Simulation summary

ordered Ba$_{0.5}$Sr$_{1.5}$CoPdN (Fmmm)
functional: r2SCAN
remark: doubtful: the cell and its end members may not have kept one structure
energy of mixing from Sr2CoPdN and Ba2CoPdN in the P4/mmm structure: 11.11 meV/atom